formula, theory, remark, "log10 of the reverse rate constant in s⁻¹ at 300 °C, per site at unit coverages"
reaction Ti(N(CH3)2)2Cl2* + Si* → Ti(N(CH3)2)2Cl* + SiCl* on Si-terminated C54-TiSi2(111), harmonic transition-state theory on optB88-vdW//rev-vdW-DF2, "the same calculation in rev-vdW-DF2 missed its lab check on barriers; the barrier may be too low, as DFT didn't follow the whole path", 10.0